Calculated properties

Q: What does binary-encounter-Bethe (BEB) theory on G0W0 levels//ωB97X-D3(BJ) give for gaseous Ga(O)H (name: hydridooxogallium) (remark: not checked against measurements)?
A: The total electron ionization cross section at 100 eV is 5.51 Å², the total electron ionization cross section at 200 eV is 4.71 Å², the total electron ionization cross section at 500 eV is 3.07 Å² and the total electron ionization cross section at 1000 eV is 1.98 Å².

Q: What does detailed balance with unit sticking on rev-vdW-DF2 give for CH₃CH(CH₃)NCCH₂ on the (001) face of Al/Cu-terminated η2-CuAl in the b < c < a setting (remark: this method missed its lab check on binding energies)?
A: The log10 of the rate constant for desorption in s⁻¹ at 200 °C is -8.8, the log10 of the rate constant for desorption in s⁻¹ at 300 °C is -3.9 and the log10 of the rate constant for desorption in s⁻¹ at 400 °C is -0.5.